Within r2SCAN meta-GGA, Mn on Zr's site at the I2 stacking fault on (0001) in Zr [P63/mmc] is found to have a distance between manganese and its closest atom, for Mn on the site nearest the fault plane of 3.143 angstrom, a shortest bond length of Mn in the bulk-like region away from the fault of 3.129 angstrom and a relaxation volume Ω_rel in the bulk-like region distant from the fault of -7.7 Å3.
Within optB88-vdW//rev-vdW-DF2, Al(N(CH3)2)3 adsorbed on Al-terminated θ-CuAl2(001) precovered with 1.1 iPr-amd per nm² (1.83 nm² cell, iPr-amd: N,N'-diisopropylacetamidinate) (remark: the same calculation in rev-vdW-DF2 missed its lab check on clean surfaces; the surface itself rearranges) is found to have an E_ads (negative if bound) of -2.84 eV and a coverage-induced change in adsorption energy from the clean surface (positive if weaker) of -0.04 eV.
Within r2SCAN meta-GGA, F-43m GaP containing 3.9×10²⁰ cm⁻³ of Cd_Ga defects (1.56% of Ga sites) (periodic array of neutral dopants, at the undoped r2SCAN lattice, no spin-orbit coupling) (remark: the same calculation in HSE06 missed its lab check) is found to have a calculated carrier-induced bandgap shift at matched hole density (undoped host, uniform neutralising background) of 0.012 eV, a m*_opt (undoped host + jellium, same hole concentration) of 0.441 mₑ and a bare plasma frequency ωp of the pristine host at equal hole density in a uniform neutralising background of 1.10 eV.
A complex of Sc replacing Ga and F replacing N in wurtzite gallium mononitride [P6_3mc, No. 186] (net spin 0 μB at charge +2 and 1 μB at charge +1) was studied in HISS (remark: one charge is never the lowest (negative U); such values missed their lab check), where its Franck–Condon energy EFC in final charge state +2, from the ground-state geometry of initial charge state +1 equals 1.63 eV.
Within RPBE, a single Ta adatom at a B step (with a triangular microfacet) of Ru(0001) (remark: the same calculation in r2SCAN+rVV10 missed its lab check on barriers) is found to have a hopping activation energy on the upper side of the step, on the terrace of 0.484 eV, a ledge diffusion barrier, hopping at the foot of the step of 0.636 eV, a step-descent barrier by hopping, from the upper step edge of 0.364 eV, a ΔEES for the hopping mechanism, ETS(descent) − ETS(terrace) of 0.080 eV, an exchange barrier for interlayer transport down the step, measured from the upper-edge site of 0.488 eV and a ΔEES for the exchange mechanism, ETS(descent) − ETS(terrace) of 0.204 eV.
Within rev-vdW-DF2, MoCp2Cl2 adsorbed on Mo(110) precovered with 5.7 CH3 per nm² (1.75 nm² cell) (remark: this method missed its lab check on clean surfaces; an adsorbed state may be short-lived) is found to have an E_ads (negative if bound) of -1.08 eV.
A complex of an interstitial H atom and Be replacing Al in wurtzite aluminium nitride [P6_3mc, No. 186] (charge 0, C3v symmetry, local vibrational mode: the only one, mainly a stretch of N-H) was studied in r2SCAN meta-GGA, where its Δω_harm (H→D at the defect) equals -963.8 cm^-1, its harmonic H/D frequency ratio with the defect's H replaced by D equals 1.375 and its change in harmonic vibrational frequency upon ¹⁵N labeling of one ¹⁴N located 1.01 Å from the H of the defect equals -6.6 cm^-1.
Within r²SCAN+rVV10, a single adsorbed aluminum atom on (111)-oriented gold strained 1.5% in biaxial tension (remark: the adatom is metastable, as it's lower once it enters or rearranges the surface) is found to have a shortest interatomic distance to Au at the equilibrium adsorption site (lowest in energy) of 2.43 angstrom, a height h at the preferred adsorption site, above the top atom of the clean surface of 1.47 angstrom, a Bader charge q in the most favorable site of 1.49 e and an absolute Hirshfeld spin moment of the adatom at its most stable site of 0.00 μB.
Within HSE06 hybrid DFT, interstitial H next to interstitial H in theta-Al2O3 [C2/m] (charge +1, spin 1/2, about C1 symmetry, nucleus: H with 1 O at 1.55 Å, part of the defect and with the most spin) (remark: this charge is never the stable one) is found to have a ¹H Fermi contact coupling of 987 MHz, an axial component b of the ¹H hyperfine tensor (with A∥ = a + 2b) of 7.59 MHz, a spin density integrated over the atom's Voronoi cell of 0.551 electrons, an integrated s spin density inside the atomic PAW sphere of 0.258 electrons and a p-projected spin magnetization within the atom's PAW sphere of 0.007 electrons.
Within DFT-LDA, perovskite BaTiO3 with 4 La for Ba and 4 Sc for Ti in 8 formula units (one quasi-random cell, stress-free, space group Cc, pseudocubic axes a ≤ b ≤ c) (remark: the same calculation in PBEsol on the r2SCAN+rVV10 structure missed its lab check) is found to have an optical relative permittivity parallel to a of 5.57, an ε∞ along b of 5.57 and a high-frequency relative permittivity parallel to the c axis of 5.67.
Within harmonic transition-state theory on r²SCAN+rVV10//rev-vdW-DF2, the reaction SiH2I2* → SiH2I* + I* on Si-terminated tetragonal MoSi2(112) precovered with 9.7 CO per nm² (1.24 nm² cell) (remark: the same calculation in rev-vdW-DF2 missed its lab check on clean surfaces' barriers; the surface itself rearranges; the layer rearranges into a lower form than its reference; an adsorbed state may be short-lived; the layer has a lower arrangement that the search missed; the barrier may be too high, as the path starts above the reactants' lowest state; counts from the reactant's rearranged layer; the top may be too high, as its layer is in a higher form than the reactant's; may include a further rebuilding of the surface) is found to have a decadic logarithm of the forward rate coefficient in s⁻¹ at 200 °C of -12.0, a decadic logarithm of the forward rate coefficient in s⁻¹ at 300 °C of -7.8 and a decadic logarithm of the forward rate coefficient in s⁻¹ at 400 °C of -4.8.
Within r²SCAN on HSE06 geometries, C on O's site next to Y on Zr's site in HfZrO4 [Pc] (polar orthorhombic phase, Hf and Zr in alternate (001) planes, charge 0, spin 1/2, on the O site with 2 Hf and 1 Zr at a mean 2.11 Å, about C1 symmetry, nucleus: Hf with 6 O at 2.09 to 2.38 Å and 1 C at 2.21 Å, 2.21 Å from the atom with the most spin) (remark: this charge is never the stable one; the isotropic part lacks core polarization) is found to have a ¹⁷⁷Hf isotropic hyperfine parameter a_iso of 74.8 MHz and a ¹⁷⁷Hf dipolar HFC A_dip (A∥ = A_iso + 2A_dip) of 10.3 MHz.
the homogeneous gas-phase protolytic reaction between Hf(CH3O)(NH2)3 and NH3 producing Hf(NH2)4 and CH3OH was studied in CCSD(T)//ωB97X-D3(BJ) (remark: the same calculation in ωB97M-V missed its lab check on transition metals' reaction enthalpies), where its ΔrH(298 K) equals 78.6 kJ mol⁻¹.
Within BEEF-vdW on rev-vdW-DF2 geometries, an ordered monolayer of the amine C10H6F17N (R-NH2 → RNH2*, R = 1H,1H,2H,2H-perfluorodecyl) on pristine Ir(111) (2.24 molecules per nm², 1 per cell) (remark: this kind of calculation missed its lab check; such changes were mostly too negative) is found to have a work function change upon coating of -1.29 eV.
Within transition-state theory on rev-vdW-DF2//r²SCAN+rVV10, the etch step (*Si)2(*SiBr)SiBr + NH3(g) → (*Si)2(*SiBr)Si(NH2) + HBr(g) (NH3 replacing Br) on Br-terminated Si(100)-(2×1) (one Br per dimer atom) (1.18 nm² cell) (remark: r2SCAN+rVV10 missed its lab check on barriers; the products lie above the transition state) is found to have a base-10 logarithm of the reaction rate in s⁻¹ per unoccupied site, starting from the gaseous reactant at 1 Torr and 25 °C of -0.7, a base-10 logarithm of the reaction rate in s⁻¹ per unoccupied site, starting from the gaseous reactant at 1 Torr and 250 °C of 0.6, a base-10 logarithm of the reaction rate in s⁻¹ per unoccupied site, starting from the gaseous reactant at 1 Torr and 600 °C of 1.4, a log₁₀[k(25 °C)/s⁻¹] for reaction from the adsorbed complex of 5.3 and a log₁₀[k(250 °C)/s⁻¹] for reaction from the adsorbed complex of 7.3.
Within HSE06 hybrid DFT, a complex of an interstitial Li atom and Ga replacing Si in α-quartz silicon(IV) oxide [P3_221, No. 154] (charge +1, spin 1/2, about C1 symmetry) (remark: HSE06, which gave the structure, may spread the hole too far) is found to have an integrated spin density summed over all Ga sites of -0.01 electrons, an integrated spin density summed over all Li sites of 0.00 electrons, an integrated spin density summed over all O sites of 1.02 electrons and an integrated spin density summed over all Si sites of -0.02 electrons.